formula & system & functional & remark & conduction band minimum below the vacuum level [eV] \\
\hline
GeBiSbTe₄ & 2D sheet & r2SCAN meta-GGA & doubtful & 4.03 \\
Ga2In2SeTe5 & sheet & DFT (PBEsol) & doubtful & 4.07 \\
MoO3 & sheet, -1% uniaxial strain in its plane, at right angles to a shortest lattice vector & HSE03 & - & 6.68 \\
PbSe & sheet & HSE06@PBE & - & 3.10 \\